First-principles data

PBEsol run on rhombohedral Rb3SbF6 (R3, rhombohedral), chlorine atom occupying a fluorine lattice site (site 1 of 2), sublattice concentration 1/24 finished: mean distance from the doped site to its nearest neighbour = 2.949 Å, change in volume per atom = 3.664 %
HSE06 run on MgZn2SSe2 (I-4m2) finished: formation energy = -1.1 eV per atom
LDA run on orthorhombic intermetallic Hf5NbRu6 (Immm, orthorhombic), neutral vacancy on the hafnium sublattice (site 2 of 3), 24-atom supercell finished: density of states within about 0.4 eV of the Fermi level = 0.323 states/eV per atom
MN15-L run on rhombohedral FeTlO3 (iron thallium oxide) (R-3, rhombohedral) (remark: not the ground state) finished: density of states within about 0.4 eV of the Fermi level = 0.244 states/eV per atom, spin polarisation near the Fermi level = 76.11 %, largest spin moment on one atom = 3.242 μB